According to HSE06, Pd2CuSn (P4/mmm) has an elastic stiffness c13 of 136.7 GPa, an elastic stiffness c33 of 193.8 GPa, an elastic stiffness c44 of 62.52 GPa, a Voigt-Reuss-Hill Poisson ratio ν_VRH of 0.360, a vL (polycrystal) of 4.437 km s⁻¹ and a vt (polycrystal) of 2.075 km s⁻¹.
According to HSEsol, Nb2Au4Cd3 (P-3m1) (using the Zr2Au4Cd3 cell parameters) has an electronic DOS in a window of about ±0.2 eV centered on the Fermi energy of 0.426 states/eV per atom.
According to HSE06, UNCl (P4/nmm) (+2% uniaxial strain along [001]) has a net magnetic moment μ of 0.67 μ_B/atom.
At the HSE06 level, HfTiIr2Co2Ga2 (P-4m2) (using the HfMnIr2Co2Ga2 cell parameters) shows a computed energy gap of 0.00 eV.
According to PBEsol, CsRbLa2O4 (P-6m2) (-3% axial strain in the [1-100] direction) has a computed energy gap of 2.92 eV.
At the LDA level, KSn2As2 (R-3m) (remark: doubtful: it includes the strain energy of another functional's geometry) shows a formation enthalpy of -0.33 eV/atom.
According to r2SCAN, VNiGe (P-62m) has a formation enthalpy of -0.39 eV/atom.
According to vdW-DF2, MgCdPbHgSe4 (I-4) (at 1.5 GPa) has an atomic volume of 32.8 Å³/atom.
At the PBEsol level, TiNbMn4 (F-43m) shows an atomic volume of 12.5 Å³/atom.
According to WC, ErCuO3 (R-3c) (remark: not the ground state) has an electronic DOS in a window of about ±0.2 eV centered on the Fermi energy of 3.409 states/eV per atom, an electron spin polarization in an energy window around EF of -93.07 % and a largest atomic spin magnetic moment of 2.813 Bohr magnetons.
At the r2SCAN+D3(BJ) level, Kr (krypton) (P63/mmc) (+2% strain along the [1-100] axis, no transverse cell relaxation) shows a harmonic average of the effective mass of holes over crystal directions of 2.329 m_e, an E(ε) − E(0) of 0.319 meV atom⁻¹ and a σ (uniaxial, tension positive) of 0.105 GPa.
At the r2SCAN level, Rb2MoOCl5 (I4mm) shows a length of lattice vector a of 7.088 Å, a lattice parameter c of 9.785 Å, a calculated density of 3.109 g/cm³, a mean NN distance of 2.502 Å, a min. Rb–1NN distance of 3.493 Å and a d_max from Rb to its first coordination shell of 3.588 Å.
At the SCAN level, K3SbO4 (P-43n) (-4.5% biaxial strain in the (001) plane) shows a CBM effective mass of 0.49 m_e.
At the WC level, CaZn2S3 (C2/m) shows a harmonic average of the effective mass of holes over crystal directions of 0.513 m_e.
At the revTPSS level, inverse perovskite Ti3InN shows a computed energy gap of 0.00 eV.
According to PBEsol, NiAl2 (Fm-3m) has an elastic stiffness c44 of 53.39 GPa, a Voigt-Reuss-Hill Poisson ratio ν_VRH of 0.302, a vL (polycrystal) of 6.823 km s⁻¹, a vt (polycrystal) of 3.633 km s⁻¹ and a Debye temperature ΘD from the average sound velocity of 490.7 K.
According to HSE06, Y2Ag2MgGa2 (P1) (chemically ordered, Cm) (remark: doubtful: it includes the strain energy of another functional's geometry) has a total-energy difference E − E(ordered C2/m) of 36.49 meV atom⁻¹.
At the HSE06 level, Pb3P2Se6 (P-3) (+2% axial strain in the [1-100] direction) shows a computed energy gap of 1.26 eV.
According to TM, Au7Cu (Fmmm) has an electronic DOS in a window of about ±0.2 eV centered on the Fermi energy of 0.276 states/eV per atom.
According to EAM (force field), Ti3Co3Cu4 (P3m1) (remark: doubtful: it relaxed to a cell whose proportions differ from the given one's by over 8%) has an isotropic shear modulus μ (Hill approximation) of 34.04 GPa, an E_VRH of 91.92 GPa, an elastic stiffness c11 of 143.0 GPa, an elastic stiffness c12 of 97.05 GPa, an elastic stiffness c13 of 61.24 GPa and an elastic stiffness c33 of 195.9 GPa.
According to PBEsol, NbAg3 (Fm-3m) has a bulk modulus B of 150 GPa.
According to HSE06+D3(BJ), C20H14N2S6 (P21/c) (at 4.5 GPa) has a computed smallest valence-to-conduction band gap at the same k-point of 1.186 eV.
At the PET-OMat-S (machine-learned potential) level, Rh4Ir (R-3m) shows an atomic volume of 14.1 Å³/atom.
At the QSGW level, Xe (xenon) (Im-3m) (pressure: 0.5 GPa) shows a computed energy gap of 10.08 eV. As measured, Xe (solid, Fm-3m) at ambient pressure has a band gap of 9.3 eV (55 K).